Simulation summary

At the HSE06 level, V4InC2As(11-20) (P-6m2) (6.0 Å film) (remark: doubtful: it includes the strain energy of another functional's geometry) shows a surface energy of 2.4 J/m².
According to r²SCAN, the (100) surface of BaCaCdAsBi (Cmc21) (4.6 Å film) has a surface energy of 0.6 J/m².